formula & symmetry & system & method & ionization potential [eV] \\
\hline
cubic perovskite LaAlO3 & - & (211) face & DFT (r2SCAN) & 6.50 \\
HfSiO4 & I41/amd, no. 141 & (100) face & DFT (r2SCAN) & 7.79 \\
monoclinic HfO2 & P21/c & (11-1) surface & DFT (r2SCAN) & 6.83 \\
K2Sn2Se3 & P213, no. 198 & (110) face & r2SCAN+rVV10 & 4.72 \\